[DFT (PBEsol)] Co3Pt3Ni (space group R3m): lowest zone-center optical phonon frequency (negative if imaginary) = 43.18 cm⁻¹